Computed values

## Cu5NiCo4 (Cm), biaxially strained by +2.4% in the (100) plane, cell otherwise fixed
PBEsol results
density of states N(E) averaged over approximately EF ± 0.2 eV: 1.056 states/eV per atom
electron spin polarization in an energy window around EF: -63.52 %
largest atomic spin magnetic moment: 1.641 μB
total energy per atom referenced to zero strain: 15.69 meV/atom
half-trace of the in-plane stress tensor (compression negative): 9.193 GPa

## InCu6Ag (P-6m2)
PBEsol results
remark: doubtful
density of states N(E) averaged over approximately EF ± 0.2 eV: 0.219 states/eV per atom